Computed values

Crystal	Space group	Case	Functional	Remark	Result	measured
FeRu	P4/mmm	+1% uniaxial strain along [100], other dimensions held	PBEsol	doubtful	DOS within ~0.2 eV of EF 1.362 states/eV per atom; average Fermi velocity 4.394 10⁵ m/s; energy difference ΔE with respect to the unstrained lattice 2.079 meV/atom; applied uniaxial stress (σ > 0 for tension) 5.934 GPa	-
rh-indium sesquioxide	-	+2.4% biaxial strain parallel to (0001)	PBE	-	electron effective mass 0.12 m₀	unstrained In2O3 (cubic, Ia-3): electron mass 0.3 m_e
VPtS4	P2/m	-	rev-vdW-DF2	-	ρ_calc 5.735 g/cm³; average nearest-neighbor distance 2.383 Å; cell length a 5.280 Å; lattice parameter b 3.421 Å; unit-cell edge length c 6.000 Å; lattice parameter β (conventional cell) 90.02 degrees	-
rhombohedral aluminium carbide	-	+2% [0001] uniaxial strain	PBE	-	theoretical direct band gap 1.984 eV	-